DFT results

formula  space group  case  method  remark  quadrupole coupling eQVzz/h of ⁹¹Zr [MHz]
HfZrO4  Pc  F on O's site next to F on O's site, polar orthorhombic phase, Hf and Zr in alternate (001) planes, charge +1, spin 1/2, on the O site with 1 Hf and 2 Zr at a mean 2.11 Å and the O site with 2 Hf and 1 Zr at a mean 2.11 Å, about C1 symmetry, nucleus: Zr with 7 O at 2.06 to 2.26 Å, 3.42 Å from the atom with the most spin  r²SCAN on HSE06 geometries  not checked against measurements; this charge is never the stable one  -21.5
m-zirconium(IV) oxide  -  titanium incorporated on the zirconium sublattice adjacent to fluorine incorporated on the oxygen sublattice, charge 0, spin 1/2, on the O site with 3 Zr at a mean 2.09 Å, about C1 symmetry, nucleus: Zr with 7 O at 2.07 to 2.26 Å, 3.41 Å from the atom with the most spin  PBEsol on HSE06 geometries  not checked against measurements  -20.8